DFT results

crystal, system, method, remark, forward barrier height [eV], "back-reaction barrier, E_b,rev [eV]", ΔE = E_final − E_initial [eV]
a Si dangling bond (backed by three O) near the interface of SiO2 on Si(001) (model 3), "3.6 Å into the amorphous SiO2 from interface 2, total charge 0, reaction: Si• + H2S → Si-SH + H", r²SCAN+rVV10, one path at one site in one model; not checked against measurements, 0.15, 0.08, 0.06